Crystal, Symmetry, Method, Result
CaNiSc₄O₈, R3m, r²SCAN+U, first-order pressure coefficient of the electronic gap -6.2 meV/GPa; computed ∂E_g/∂(ln V) 0.95 eV; computed slope of the minimum direct gap vs. ln(V/V_0) 0.84 eV; d(log moment)/d(log volume) 0.01; bulk modulus of elasticity 153 GPa
Ca4As2S, I-42d, DFT (r2SCAN), first-order pressure coefficient of the electronic gap -10.6 meV/GPa; computed ∂E_g/∂(ln V) 0.50 eV; computed slope of the minimum direct gap vs. ln(V/V_0) 0.50 eV; bulk modulus of elasticity 47.2 GPa